Computed values

ZnS (space group P3m1)
functional: DFT (r2SCAN)
me* (∥ ab): 0.21 mₑ
effective mass of electrons along the crystallographic c axis: 0.24 mₑ
experiment: ZnS (wurtzite, P63mc): electron mass = 0.28 m_e (in the basal plane), electron mass = 0.28 m_e (along c)

NbS₂I₂ (space group C2/m)
functional: r²SCAN+rVV10
electron effective mass me* at 8° from a: 0.61 mₑ
me* along b: 1.2 mₑ
electron effective mass at 8° from c*: 2.0 mₑ

HgNiF₂ (space group Fdd2)
functional: r²SCAN+U
effective mass of electrons along the crystallographic c axis: 1.1 mₑ
me* along b: 1.6 mₑ
electron mass parallel to the a-axis: 1.6 mₑ

K₃IrCl₆ (space group P2₁/c)
functional: r²SCAN+rVV10
electron effective mass along a direction 3° from [001]: 1.5 mₑ
me* along b: 1.9 mₑ
mn* at 3° to the bc-plane normal: 4.7 mₑ

GaCrIrO₆ (space group P4₂nm)
functional: r²SCAN+U
me* (∥ ab): 4.4 mₑ
effective mass of electrons along the crystallographic c axis: 4.8 mₑ

RbInOSe (space group Pmc2₁)
functional: r²SCAN+rVV10
electron mass parallel to the a-axis: 0.22 mₑ
me* along b: 0.35 mₑ
effective mass of electrons along the crystallographic c axis: 0.40 mₑ

Ba₂TeI₂ (space group P3̄m1)
functional: r²SCAN+rVV10
me* (∥ ab): 0.49 mₑ
effective mass of electrons along the crystallographic c axis: 0.63 mₑ

TlBiSnS₃ (space group P2₁/m)
functional: r²SCAN+rVV10
me* along b: 0.19 mₑ
electron effective mass me* at 9° to [101̄]: 0.21 mₑ
electron effective mass me* at 18° to [101]: 0.32 mₑ